Computed values

NH2/OH/NH-terminated a-Si2N2O (1.7, 3.4 and 3.4 groups/nm², respectively), etch step (*NH)2(*O)SiF + HF(g) + HF(g) → (*NH)2SiF2 + *OH + HF(g) (HF breaking the Si-O back bond, with a second HF as the proton's relay), reactant geometry at the Si center: r(Si-F) = 1.59 Å, r(Si-O) = 1.64 Å, r(Si-N) = 1.69, 1.71 Å, the 1.64 Å bond dissociates, in-plane cell area 1.18 nm² by HSE06-D3(BJ)//r2SCAN+rVV10 (remark: its edge-sharing tetrahedra may be unusually reactive; one patch of a glass that a learned potential made; one site of one small amorphous model; the surface is metastable, as it has a lower form) -> theoretical E_LUMO − E_HOMO of the reacted thin slab (surface states counted, any gas product removed) 5.21 eV, highest occupied energy level of the slab relative to vacuum after the reaction step and removal of any gaseous product -6.37 eV, vacuum-aligned lowest unoccupied level of the product slab, free of gaseous products -1.16 eV
OH-terminated Si(111) (one OH per surface Si atom), band of the antisymmetric Si-O stretch of O bonded to two Si (one mode per cell) at the reacting site after the step O-H* + SiMe3(NMe2) → O-SiMe3* + HNMe2, 1.2 nm² per periodic cell by GGA-PBEsol (remark: not checked against measurements; an idealized termination; the product may have lower forms; rough, from few k-points) -> integrated IR absorption intensity per cell, summed over both in-plane polarisations 2.3 km/mol
reaction Zr(CH3)* + H* → Zr* + CH4* on Al-terminated D023-ZrAl3(110) by harmonic transition-state theory on rev-vdW-DF2 (remark: this method missed its lab check on barriers; the saddle is only one stage's, and another may be higher; a lower minimum lies just before the saddle; DFT didn't follow the whole path) -> log10 of the forward rate constant in s⁻¹ at 200 °C, per site at unit coverages 6.4, log10 of the forward rate constant in s⁻¹ at 300 °C, per site at unit coverages 7.4, log10 of the forward rate constant in s⁻¹ at 400 °C, per site at unit coverages 8.1
bare W(110), surface W atom (bonded to 10 W, and to Cl and Al of the adsorbate; 0.1 Å above the adsorbate-free surface's top heavy atom) beside intact adsorbed AlMe2Cl, coverage 0.88 per nm² by PBEsol ΔSCF on r2SCAN+rVV10 geometries (remark: its lab check passed, but had no case like this; at best metastable, as a reacted form is lower) -> binding energy of the W 4f7/2 photoemission line (zero at the Fermi level, calibrated using one measured line) 31.35 eV, XPS chemical shift of W 4f7/2 from the substrate component -0.04 eV
4H-silicon carbide (P6_3mc), pair made of a carbon antisite on the silicon site and a fluorine atom occupying a carbon lattice site, Si_h–C_k site pair, total magnetization 0 μ_B (q = +1) and 1 μ_B (q = 0) by HISS (remark: may be a broken-symmetry spin state; such values missed their lab check) -> Eem for electron capture at q = +1 (vertical, if radiative) 0.48 eV, vertical photoionisation energy for electron release from charge state 0 2.21 eV, vertical photoluminescence energy for hole capture at charge 0 1.47 eV, vertical absorption energy for exciting a valence band electron to the defect at charge +1 3.20 eV
hexagonal boron nitride, nitrogen antisite on the boron site, at the measured lattice, charge -1, spin 1/2, about Cs symmetry, nucleus: B with 3 N at 1.38 to 1.48 Å, 2.84 Å from the atom with the most spin, mean of 2 alike by HSE (remark: a lower, rearranged state exists; in a test radical the isotropic part was over 25% off the all-electron value) -> boron-11 hyperfine tensor eigenvalue closest to zero -1.33 MHz, intermediate-magnitude principal value of A(¹¹B) -2.17 MHz, ¹¹B principal hyperfine component Azz (largest in magnitude) -5.72 MHz, core-polarization correction to the ¹¹B Fermi-contact hyperfine coupling -1.38 MHz
amorphous indium gallium zinc oxide with an atomic ratio of In:Ga:Zn = 1:4:1, Zn atom (neighbours O at 1.93, 1.98 and 2.00 Å; H at 1.70 Å; nearest metal Ga at 2.98 Å; 1.7 Å from the defect) at an O vacancy holding one H (charge -1; as H on metal; the missing O was bonded to 2 Ga and 1 Zn; nearest metals Ga at 1.3 Å, Ga at 1.7 Å, Zn at 2.1 Å, Ga at 3.0 Å and Ga at 3.5 Å) by HSE06 ΔSCF on r2SCAN geometries (remark: not checked against measurements; a learned potential made the glass; metals trap two of the electrons, and in HSE06 such forms are almost never as stable as charge +1; without the cell's charged background, about 0.2 eV higher per unit of positive charge) -> ΔBE(Zn 2p) relative to the Zn mean in the defect-free film 0.22 eV
the aqueous cleavage of the Si-O bond of SiF3-OHf(OH)3 (a cluster model of a silicate of Hf) by water, 3 further explicit waters, in pure water, associative path by ωB97M-V/SMD//B3LYP-D4 (remark: this method missed its lab check; the change with temperature is unreliable; the metal has fewer neighbors than in many solids, so may react far more easily than its film; the metal may hold too few waters; forms with a further bridge, which can be much lower, were left out) -> activation free energy at 80 °C (largest rise from the reactants or any earlier minimum) 46.2 kJ/mol, lg(k/s⁻¹) per bond from Eyring theory in pure H2O at 80 °C 6.0, activation free energy at 160 °C (largest rise from the reactants or any earlier minimum) 47.7 kJ/mol, lg(k/s⁻¹) per bond from Eyring theory in pure H2O at 160 °C 7.2
(010)-oriented 180° domain boundary in polar orthorhombic Hf0.833La0.083Ta0.083O2, space group Pca2_1, no phase flip of the tetragonal pattern, polar layers coincident across the wall, a single random decoration of 216 lattice sites by r2SCAN on r2SCAN+rVV10 geometries (remark: not checked against measurements) -> domain wall formation energy (DWE) 264 mJ/m², mean domain wall migration barrier (flat wall, one step, oxygen staying in its cation tetrahedron) 80 mJ/m²
exchange reaction GaF3(g) + In(CH3)3(g) → Ga(CH3)F2(g) + In(CH3)2F(g) by PW6B95-D3(BJ)//ωB97X-D3(BJ) (remark: not checked against measurements) -> enthalpy change from reactants to products at 298 K -65.9 kJ/mol
bare monoclinic HfO2(-111), one impact of a neutral 25 eV Ar atom, incident at 30° from the normal, on a line that passes 0.55 Å from Hf 1.2 Å below the top and 1.68 Å from O 0.6 Å below the top, slab at 0 K by r2SCAN molecular dynamics (remark: one trajectory, not a mean) -> largest depth attained by Ar along the inward normal from the uppermost host atom (negative above it) -0.23 Å, minimum projectile–Hf separation during the impact 1.60 Å, minimum projectile–O separation during the impact 2.03 Å, maximum O recoil energy in the slab 0.83 eV, maximum Hf recoil energy in the slab 8.99 eV
cubic OsAl (Pm-3m), manganese atom occupying an osmium lattice site, chemical potentials bounded by the elemental phases or spontaneous vacancy formation, competing compounds not considered by RPBE on r2SCAN geometries (remark: not checked against measurements) -> Mn impurity formation energy in the Os-rich limit, referenced to bulk Mn -0.06 eV, Mn impurity formation energy in the Al-rich limit, referenced to bulk Mn -0.79 eV
amorphous In-Zn mixed oxide with a molar In-to-Zn ratio of 2:1, O atom (bonded to 2 In and 1 Zn; to 2 In and 2 Zn without the defect; 1.69 Å from the defect) at interstitial H (charge +1; as a hydroxyl; nearest metals Zn at 2.5 Å, In at 2.6 Å, In at 2.7 Å, In at 3.1 Å and Zn at 3.1 Å) by r²SCAN (remark: such values missed their lab check; a learned potential made the glass; includes a lasting rearrangement of the glass) -> ¹⁷O quadrupolar coupling constant C_Q -3.14 MHz, quadrupolar asymmetry parameter ηQ 0.46
reaction Rh(acac)(cod)* → Rh(acac)* + cod* on Rh(111) precovered with 11.4 Al per nm², 1.57 nm² cell, acac: acetylacetonate, cod: 1,5-cyclooctadiene by r2SCAN+rVV10//rev-vdW-DF2 (remark: the same calculation in rev-vdW-DF2 missed its lab check on clean surfaces' barriers; the layer has a lower arrangement that the search missed; the barrier may be far too high, as the path may not begin at the reactant's lowest pose; the saddle has no imaginary mode on a rigid slab; the surface itself rearranges; the search may have missed a lower arrangement of the layer; the clean surface's value is doubtful; the slab's lower magnetic state isn't used; it binds differently on the clean surface) -> TS energy shift, covered minus clean surface, gas-referenced -1.39 eV
OH-terminated amorphous InGaZnO4 (6.9 OH nm⁻²), band of the Al-O stretch of OH bonded to Al, Ga and In (mixed with the Ga-O stretch of O bonded to Al, Ga and In; 2 modes per cell) at the reacting site after the step O-H* + O-AlMe2* → (O)2AlMe* + CH4 (earlier: AlMe3 monomer binds at O-H and loses Me as CH4), 1.2 nm² per periodic cell by r2SCAN+rVV10 (remark: such values missed their lab check in r2SCAN+rVV10; one small patch, and a learned potential made the glass; noisy force constants; the product may have lower forms) -> intensity-weighted band centre (harmonic) 598 cm^-1
layered hexagonal (held flat) Al0.67Sc0.33N with Zn on 2.08% of the cation sites and Hf on 2.08% of the cation sites, stress-free, one quasi-random Al30Sc16HfZnN48 cell by HSE06 on r2SCAN+rVV10 geometries (remark: not checked against measurements) -> energy above the wurtzite phase 66.2 meV per formula unit
cleavage of the Si–N bond of the silicon nitride cluster model SiF3-N(SiH3)2 by HF in aqueous solution, no further explicit solvent waters, etchant at 1 M, associative pathway by ωB97M-V/C-PCM//B3LYP-D4 (remark: this method missed its lab check; the change with temperature is unreliable; ωB97M-V's Si-N barriers are far below those from measured etch rates) -> per-bond log10 TST rate (rate in s⁻¹) for 1 M etchant at T = 80 °C -2.8
adsorbate-free Cu(111), surface Cu atom (bonded to 9 Cu, and to Al of the adsorbate; 0.1 Å below the adsorbate-free surface's top heavy atom) beside intact adsorbed AlMeCl2, surface coverage 1.14 nm⁻² by r2SCAN on r2SCAN+rVV10 geometries -> ground-state Bader charge of Cu -0.41 e, q_Bader(Cu) with the core hole (hole charge included) 0.06 e
homogeneous gas-phase protolytic reaction between Si(CH3)3(OH) and H2O producing Si(CH3)2(OH)2 and CH4 by ωB97M-V//ωB97X-D3(BJ) (remark: this method missed its lab check on activation energies) -> enthalpy of the singlet transition state relative to the separated reactants at 298 K 174.6 kJ/mol
amorphous indium gallium zinc oxide with an atomic ratio of In:Ga:Zn = 2:3:1, O atom (bonded to 1 In and 2 Ga at 1.82 to 2.11 Å), melt-quench model no. 4, without defects by HSE06 on r2SCAN geometries (remark: such values missed their lab check; a learned potential made the glass) -> ¹⁷O quadrupolar coupling constant C_Q 4.72 MHz
α-cristobalite SiO2 (101) with silanol number αOH = 4.9 nm⁻² (single silanols), O atom (in C4H13N2O3Si; bonded to 2 O) of the adsorbed product of the step O-SiH(NMe2)2* + O3 → O-Si(NMe2)2(OOOH)* (earlier: SiH(NMe2)3 binds at O-H and loses NMe2 as HNMe2), surface coverage 0.61 nm⁻² by PBEsol ΔSCF on r2SCAN+rVV10 geometries (remark: not checked against measurements; the product may have lower forms; less sure, as electrons probably drifted into a level that the hole pulls down) -> O 1s BE shift relative to gas-phase O3, O bonded to 2 O -6.64 eV
Mg atom inserted into amorphous Ta3N5, q = +2, cell-to-cell mean by r²SCAN (remark: not checked against measurements; a learned potential made the glass) -> Em (10 Å, from lowest-energy site) 3.29 eV
rhombohedral lanthanum aluminate, pair made of a hafnium atom occupying an aluminum lattice site and hydrogen in an interstitial position, charge +1, C1 symmetry, local vibrational mode: the highest of 4, an asymmetric La-H-La stretch by PBEsol at r2SCAN's lattice (remark: may depend on the cell's size and k-points) -> ω_harm 1126 cm^-1
an N dangling bond (backed by two Ga and one Al) with Se in place of the N near the interface of Si3N4 on the polar faces of Al0.25Ga0.75N, 1.1 Å into the Al0.25Ga0.75N from interface 2, the N face, (000-1), of Al0.25Ga0.75N against Si3N4 by r²SCAN (remark: one site in one model; not checked against measurements) -> passivation reaction energy (negative if exothermic) exchanging atoms with trigonal Se and N2 molecules (Fermi level at mid-gap of Al0.25Ga0.75N) -0.65 eV
amorphous indium gallium zinc oxide with an atomic ratio of In:Ga:Zn = 2:1:3, Zn atom (with a share of the trapped electrons; neighbours O at 1.95 and 2.04 Å; H at 1.74 Å; nearest metal In at 2.57 Å; 1.15 Å from the defect) at an O vacancy holding one H (charge -1; as H on metal; the missing O was bonded to 1 In and 2 Zn; nearest metals Zn at 1.2 Å, In at 1.8 Å, Zn at 2.0 Å, Zn at 3.2 Å and Zn at 3.3 Å) by r²SCAN (remark: not checked against measurements; a learned potential made the glass; it may ionize in a larger cell; metals trap two of the electrons, and in HSE06 such forms are almost never as stable as charge +1; without the cell's charged background, about 0.2 eV higher per unit of positive charge; with the core hole its sign may differ) -> initial-state Zn 1s binding energy relative to the average for zinc in the defect-free film 1.08 eV, ΔEB(Zn 1s, initial state) with respect to the same site in the defect-free cell 1.19 eV
MgO (Fm-3m), B on Mg's site next to Ti on Mg's site, charge +1, spin 1, about C1 symmetry, nucleus: Mg with 5 O at 2.01 to 2.10 Å, 3.05 Å from the atom with the most spin by DD-PBE0 on HSE06 geometries -> e²qQ/h for ²⁵Mg 8.09 MHz, Voronoi spin population of the atom 0.022 electrons
zinc blende gallium phosphide (F-43m), barium atom occupying a gallium lattice site by HSE (remark: not converged with the cell's size; not checked against measurements) -> E(+1/0) - E_VBM 0.52 eV, E_CBM - E(+1/0) 1.74 eV
hexagonal La2O3 (P-3m1), N on O's site next to a vacancy of La, charge -3, spin 1/2, on the O site with 6 La at a mean 2.73 Å, about C1 symmetry, nucleus: La with 6 O at 2.38 to 2.75 Å and 1 N at 2.74 Å, 2.74 Å from the atom with the most spin, mean of 2 alike by HSE (remark: the isotropic part lacks core polarization) -> ¹³⁹La A-tensor principal component (smallest in magnitude) -11.9 MHz, principal ¹³⁹La hyperfine coupling of second-largest magnitude -15.3 MHz, largest-magnitude principal value of the ¹³⁹La hyperfine tensor -18.3 MHz
hexagonal niobium nitride (P-6m2), vacancy-mediated antimony diffusion, on the Nb sublattice, in a pair with one Nb vacancy by r²SCAN -> QTAIM (Bader) net atomic charge of Sb at the saddle point 1.06 e, Sb magnetic moment at the saddle point 0.01 μB, defect relaxation volume in the saddle-point configuration 3.7 Å³, closest Sb-N contact in the saddle-point configuration 2.22 Å, closest Sb-Nb contact in the saddle-point configuration 2.80 Å
t-phase ZrO2 (space group P42/nmc) with 3.12 cation% Mg and 6.25 cation% Nb, fully relaxed Zr29Nb2MgO64 supercell, one special quasi-random structure by GGA-PBEsol (remark: the same calculation in r2SCAN+rVV10 missed its lab check) -> ΔE vs. Pca2_1 20.1 meV per formula unit
ordered Hf0.5Zr0.5O2 (Pc), antimony atom occupying a hafnium lattice site, overall spin moment 1 μB when the defect charge is -2, 0 μB when it is -3, metastable arrangement when it is -2 by HSE (remark: one charge is never the lowest (negative U); the same atoms are lower as another defect; such values missed their lab check) -> reorganization energy in charge state -2, from the optimized geometry of charge state -3 0.98 eV, dimensionless Huang–Rhys coupling constant S for the defect relaxing in charge state -2 from its charge -3 geometry 44, effective mode energy in charge state -2, one-dimensional -2/-3 configuration coordinate 17 meV, reorganization energy in charge state -3, from the optimized geometry of charge state -2 1.23 eV, dimensionless Huang–Rhys coupling constant S for the defect relaxing in charge state -3 from its charge -2 geometry 49, effective mode energy in charge state -3, one-dimensional -2/-3 configuration coordinate 21 meV
near-interface germanium interstitial in HfO2/SiO2/strained Si0.75Ge0.25(001) (lattice-matched in plane to Si), 0.9 Å into the Si0.75Ge0.25 from interface 4, the lower (001) face of Si0.75Ge0.25 against SiO2, bonded to 3 O at charge +2, bonded to 2 Si at charge -1 by TASK (remark: one site in one model; shallow levels aren't counted) -> stable charge state q for EF anywhere in the Si0.75Ge0.25 band gap 0.00 e